Computed values

At the r2SCAN+U level, CuNiP2O7 (space group C2) shows a root-mean-square displacement of Cu along one axis at 0 K of 0.048 Å, a root-mean-square displacement of Ni along one axis at 0 K of 0.043 Å, a root-mean-square displacement of P along one axis at 0 K of 0.039 Å and a root-mean-square displacement of O along one axis at 0 K of 0.058 Å.